Computed values

Within r2SCAN+rVV10, Ca3Sr2B3N6 [Fmmm] is found to have a total magnetic moment per atom of 0.00 μ_B/atom. α-germanium monotelluride was studied in HSEsol, where its total magnetic moment per atom equals 0.00 μ_B/atom.